DFT results

polar orthorhombic HfO2 (space group 29) with cation-site Nd at 18.8% and compensating O vacancies on 4.69% of the O sublattice, stress-free, one quasi-random Hf26Nd6O61 cell
functional: DFT (r2SCAN)
remark: not checked against measurements; the polar phase is strongly distorted
⟨ε∞⟩: 4.58

a-In–Ga–Zn–O with cation ratio In:Ga:Zn = 2:3:1, O atom (bonded to 2 In and 2 Ga; 3.99 Å from the defect) at interstitial H (charge -1; as H on metal; nearest metals Ga at 1.8 Å, In at 2.0 Å, Ga at 2.8 Å, Ga at 3.0 Å and Ga at 3.2 Å)
functional: HSE06 on r2SCAN geometries
remark: such values missed their lab check; a learned potential made the glass; usually not the lowest form at this charge
¹⁷O quadrupolar coupling constant C_Q: 2.28 MHz

ZB GaN containing 33.3% erbium (cation basis), stress-free, one quasi-random Ga32Er16N48 cell
functional: HSE06 on r2SCAN+rVV10 geometries
remark: this method missed its lab check; 4f levels left out
calculated bandgap energy (counting any defect levels): 3.03 eV

otherwise bromine-terminated Si(001) 2x1 surface, reaction Ge2H6(g) → GeH3* + GeH3* (dissociative adsorption) at the two atoms of one dimer (bare Si and bare Si), 2.36 nm² cell
functional: HSE06-D3(BJ)//r2SCAN+rVV10
remark: not checked against measurements
reactant adsorption energy (negative if bound): -0.95 eV
E_rxn (product vs. separated reactants): -2.76 eV

(110)-oriented 180° domain boundary in polar orthorhombic ZrO2, space group Pca2_1, a twin that exchanges a and b, by the operation (b,-a,-c)
functional: r2SCAN+rVV10
remark: not checked against measurements; the cell's two walls differ
areal energy density of the domain wall: 511.5 mJ/m²
wall-migration barrier for the entire wall advancing one step, each O staying in its own cation tetrahedron: 43.4 mJ/m²
threshold electric field for barrierless motion of the entire domain wall at 0 K (O stays in its cation tetrahedron): 4.6 MV/cm

SiH4 on InP(100)-(2×2) whose top layer is P dimers, each capped by one H, coverage 0.72 per nm², intact
functional: ωB97M-V//r2SCAN+rVV10
remark: not checked against measurements
adsorption energy (negative if bound): -0.37 eV

α-cristobalite SiO2(101) with 4.9 single silanols per nm², reaction O-AlEt2* + H → O-AlEt(CH2CH2)* + H2 (hydrogen abstraction by a radical; following O-H* + AlEt3 → O-AlEt2* + C2H6; the grafted Al is bonded to one O and one OH of the surface), 1.63 nm² cell
functional: transition-state theory on r2SCAN+rVV10
remark: not checked against measurements
common logarithm of the reaction rate in s⁻¹ per open site under 1 Torr of reactant gas at 200 °C: 5.6
common logarithm of the reaction rate in s⁻¹ per open site under 1 Torr of reactant gas at 300 °C: 5.6
common logarithm of the reaction rate in s⁻¹ per open site under 1 Torr of reactant gas at 400 °C: 5.5

polar orthorhombic (Pca21) Hf0.5Zr0.5O2 with Gd on 6.25% of the cation sites, Ge on 3.12% of the cation sites and compensating vacancies on 1.56% of the O sites, stress-free, one quasi-random Zr15Hf14Gd2GeO63 cell, uniform polarization reversal through the tetragonal structure
functional: r2SCAN+rVV10
remark: not checked against measurements
ferroelectric switching energy barrier: 39.4 meV per formula unit
end-point energy difference of the switching path (final minus initial) at fixed dopant arrangement: 23.3 meV per formula unit
c-axis spontaneous polarization, half the polarization change on switching: 45.0 μC/cm²

NiAl (Pm-3m), unsupported 3.04-nm-thick nanosheet with (110) faces, made, 15 atomic layers, with 8.6 O atoms/nm² adsorbed in an ordered layer on the top face, 300 K, current along [1-10]
functional: PBEsol on rescaled r2SCAN geometries
remark: not checked against measurements
ballistic conductance normalised to width: 24.5 G₀/nm
ballistic conductance per unit cross-sectional area: 0.626 ×10¹⁵ S/m²
Sharvin conductance per unit area relative to the bulk value: 0.607
σ/σ_bulk in the constant relaxation time approximation with τ = τ_bulk: 0.457
ballistic conductance normalized to the clean-film value in the same crystallographic direction: 0.690

amorphous In-Ga-Zn oxide (In:Ga:Zn = 4:2:3), Zn atom (neighbours O at 1.87, 1.89 and 2.09 Å; nearest metal Ga at 2.97 Å; 2.06 Å from the defect) at an O vacancy (charge +1; the missing O was bonded to 1 In, 1 Ga and 2 Zn; nearest metals Ga at 1.7 Å, Zn at 2.1 Å, Zn at 2.2 Å, In at 2.4 Å and Zn at 3.5 Å)
functional: HSE06 on r2SCAN geometries
remark: not checked against measurements; a learned potential made the glass; the isotropic part lacks core polarization; this form is never the stable one in HSE06
zinc-67 isotropic hyperfine constant: 21.7 MHz
principal ⁶⁷Zn hyperfine coupling constant of smallest magnitude: 14.8 MHz
⁶⁷Zn hyperfine tensor eigenvalue of second-largest magnitude: 20.2 MHz
largest-magnitude principal component of the zinc-67 hyperfine interaction: 30.2 MHz

amorphous In-Zn oxide (In:Zn = 1:1), In atom (bonded to 4 O and 1 H; to 5 O without the defect; 1.90 Å from the defect) at an O vacancy holding one H (charge +1; as H on metal; the missing O was bonded to 1 In and 3 Zn; nearest metals Zn at 1.9 Å, In at 1.9 Å, Zn at 2.1 Å, Zn at 2.6 Å and Zn at 3.3 Å)
functional: LAK on r2SCAN geometries
remark: such values missed their lab check, which had only other elements; a learned potential made the glass
indium-115 quadrupolar coupling C_Q: 197 MHz

LiNbO3 (R3c), LiNbO3-type structure, in compression along [2-1-10], other stresses relaxed
functional: HSE06 on r2SCAN geometries
remark: not checked against measurements
estimated ideal compressive strength σc (stress at the r2SCAN peak strain): 21.5 GPa

polar orthorhombic (Pca21) Hf0.5Zr0.5O2, (001) film at 0% biaxial strain, one quasi-random Hf16Zr16O64 cell
functional: r2SCAN+rVV10
mean Hf charge state from Bader partitioning, positive for electron loss: 2.73 e
mean Zr charge state from Bader partitioning, positive for electron loss: 2.69 e
mean O charge state from Bader partitioning, positive for electron loss: -1.36 e

GaAs, point defect Sr_Ga, charge -1, Sr relaxed off the site, no free-carrier scattering
functional: r2SCAN + T-matrix and Boltzmann transport
remark: this method missed its lab check on dopants that give free carriers; the defect's scattering is probably a little low; rough, as an atom is too loosely held to be harmonic
lattice heat conductivity for 1 × 10¹⁷ defects per cubic centimetre at 300 K: 42.3 W/(m K)
κ_lat(300 K) at a defect concentration of 1×10¹⁸ cm⁻³: 40.2 W/(m K)
κL at 300 K with 1 × 10¹⁹ defects/cm³: 31.7 W/(m K)
lattice thermal conductivity at 300 K for a defect concentration of 1 × 10²⁰ cm⁻³: 16.5 W/(m K)
kL (300 K, defect conc. 1e21 cm⁻³): 5.54 W/(m K)

the reaction CCHCO* → CHC* + CO* on Mo(110)
functional: RPBE//rev-vdW-DF2
remark: not checked against measurements
ΔE of reaction with adsorbates at infinite separation: -0.75 eV

tetragonal (P42/nmc) ZrO2 doped with Sn on 3.12% of the cation sites, plus uncompensated vacancies on 3.12% of the O sites, stress-free, one quasi-random Zr31SnO62 cell
functional: HSE06 on r2SCAN+rVV10 geometries
remark: not checked against measurements
highest occupied level relative to that of the polar Pca2_1 phase, aligned at the anions: 0.34 eV
CBM relative to the polar Pca21 phase's CBM, anion-aligned: 0.38 eV